Computed values

Crystal & System & Theory & Result \\
\hline
AlB2-type B$_2$Cr & P substituting for B ($\mathrm{P_{B}}$), 12.5% P substitution & HSE & DOS within ~0.4 eV of E$_F$ 0.228 states/eV per atom; spin polarization ratio near the Fermi energy 49.46 %; total spin magnetic moment of the cell 10.59 μ_B; largest on-site spin moment 2.748 μ_B \\
D022 Pd$_3$V & - & GGA-PBEsol & DOS within ~0.4 eV of E$_F$ 0.896 states/eV per atom; spin polarization ratio near the Fermi energy 14.51 %; largest on-site spin moment 0.337 μ_B \\